With PET-OMat-S+D3(BJ) (machine-learned potential), we obtain for Na3Cl2Br in Immm a ΔEf of -1.99 eV per atom.
With DFT (PBEsol), we obtain for Sr2CrSnO6 in Fm-3m a ΔEf of -2.37 eV per atom.